Computed values

Within DFT (PBEsol), Zr10AlGaPb6 (P-31m) is found to have a volume of 21.6 Å³/atom. Within DFT (PBE), TaNbP2 (Cm) is found to have a formation energy of -1.00 eV/atom. MnRhAs (No. 189) was studied in DFT (PBEsol), where its magnetic moment equals 1.05 μB/atom. Mg4ZnSe5 (C2/m) was studied in MACE-MPA-0 (machine-learned potential), where its formation energy equals -1.07 eV/atom. ZrSnSe4 (No. 12) (+1% strain applied along the [001] axis) was studied in PBE+D3(BJ) (remark: doubtful), where its density of states within about 0.2 eV of the Fermi level equals 0.251 states/eV per atom. Within HSE06@PBE, LaYAl2O6 (No. 123) is found to have a theoretical band gap of 4.92 eV. ordered Hf0.5Zr0.5O2 (No. 115) (external pressure of 3 GPa) was studied in DFT (PBE) (remark: doubtful), where its hole mass (harmonic mean over directions) equals 1.612 m_e. NbWMo5 (No. 42) was studied in PET-OMAD-S (machine-learned potential), where its volume equals 15.7 Å³/atom.